DFT results

According to rev-vdW-DF2, Ge$_{6}$Se$_{3}$SnTe$_{4}$ (R3m, #160) ((0001) in-plane biaxial strain of -0.75%) has an energy relative to the unstrained cell of 0.875 meV/atom and a mean in-plane stress, positive in tension of -0.669 GPa.